Calculated properties

DFT (r2SCAN) gives the (100) surface of CoSb3 [Im-3] (no spin) a work function of 4.68 eV.
DFT (r2SCAN) predicts that the hexagonal Ti2GaB2(11-20) surface [P-6m2] has a work function of 3.73 eV.
DFT (r2SCAN) predicts that the (013) surface of HfCuSi [Pnma] has a work function of 4.20 eV.
DFT (r2SCAN) gives the trigonal V2Mo(11-20) surface [P-3m1] a work function of 4.66 eV.
DFT (r2SCAN) predicts that the orthorhombic Cs2CrTe2(100) surface [Ibam] has a work function of 1.73 eV.
r2SCAN+rVV10 predicts that the monoclinic HfTe3(001) surface [P21/m] has a work function of 5.04 eV.
DFT (r2SCAN) predicts that the tetragonal Cu3Ge(111) surface [I4/mmm] has a work function of 4.65 eV. Experiment gives Cu3Ge (ε1, orthorhombic, Pmmn) a work function of 4.47 eV (film, epitaxial on c-plane sapphire, average, calibrated against HOPG, KPFM).
DFT (r2SCAN) predicts that the orthorhombic CaDy2Ta2WN6(310) surface [Cmcm] has a work function of 3.05 eV.
DFT (r2SCAN) gives the tetragonal MgAuZn(111) surface [P4/nmm] a work function of 4.14 eV.
DFT (PBEsol) gives the cubic AcIn3(221) surface [Pm-3m] a work function of 3.51 eV.
DFT (r2SCAN) gives the (104) surface of Pt4HgZn3 [P4/mmm] a work function of 4.97 eV.
DFT (r2SCAN) gives the tetragonal Ga2Ge2Se(001) surface [I41/amd] a work function of 4.69 eV.
DFT (r2SCAN) gives the (110) surface of ZnPtTeO6 [P42nm] a work function of 7.09 eV.
DFT (r2SCAN) predicts that the (001) surface of Sc3Os3Ge2B [Pnma] has a work function of 3.31 eV.
DFT (PBEsol) predicts that the (221) surface of Mg3GeBr3 [Pm-3m] has a work function of 4.63 eV.
DFT (r2SCAN) predicts that the (011) surface of Ca2Sc4O7 [P-1] has a work function of 3.03 eV.